{"formula": "Nb7Co6 μ phase", "case": "pressurized to 4 GPa", "xc": "DFT-r2SCAN", "cell parameter a [angstrom]": 4.923, "c [angstrom]": 25.70, "ρ_calc [g/cm3]": 9.268, "average nearest-neighbor distance [angstrom]": 2.514, "distance from niobium to the closest atom in its first coordination shell [angstrom]": 2.486, "maximum first-shell bond length around niobium [angstrom]": 3.126}
{"formula": "rhombohedral In2 Zn5", "sg": "R-3m, No. 166", "xc": "PET-OMAD-S (machine-learned potential)", "remark": "without LO-TO splitting", "maximum zone-center phonon frequency (no LO-TO splitting) [cm⁻¹]": 189}
{"formula": "orthorhombic Cd1 O4 Sn2 Zn1", "sg": "Cmmm, No. 65", "xc": "DFT (LDA)", "V/N [Å³/atom]": 13.7}
{"formula": "triclinic ordered Na0.25Li0.75O", "sg": "P-1, No. 2", "case": "ordered P-1 structure with 44% unlike-atom pairs", "xc": "DFT-PBEsol", "remark": "doubtful: the cells may differ in a second way, such as a distortion that only some of them made, so their differences needn't come from the stated change", "relative energy vs. Cm ordering [meV per atom]": -20.71}
{"formula": "DyRuNi", "sg": "Imma", "case": "-3.6% biaxial strain in the (100) plane", "xc": "DFT-PBEsol", "remark": "doubtful: the cells may be in different spin or electronic states, so their differences needn't come from the stated change", "density of states within about 0.2 eV of the Fermi energy [states/eV per atom]": 2.718, "spin polarization near the Fermi level [%]": -71.16, "largest local spin magnetic moment μ_spin [μ_B]": 4.722, "strain energy per atom [meV per atom]": 27.74}
{"formula": "monoclinic As1 Ca3 Hg2 P3", "sg": "Cm, No. 8", "xc": "DFT-r2SCAN", "cell parameter a [angstrom]": 15.50, "unit-cell parameter b [angstrom]": 4.289, "c [angstrom]": 6.682, "ρ_calc [g/cm3]": 5.594, "average nearest-neighbor distance [angstrom]": 2.666, "lattice parameter β (conventional cell) [degrees]": 112.9}
{"formula": "hexagonal Ga1 N2 Ti3", "sg": "P63/mmc, No. 194", "xc": "MACE-MPA-0 (machine-learned potential)", "B0 [GPa]": 181}
{"formula": "VO", "sg": "P4/nmm", "lab value": "VO (rock-salt, Fm-3m): density 5.758 g/cm³ (287 K)", "xc": "DFT-r2SCAN", "cell parameter a [angstrom]": 2.841, "c [angstrom]": 4.383, "ρ_calc [g/cm3]": 6.286, "average nearest-neighbor distance [angstrom]": 2.064}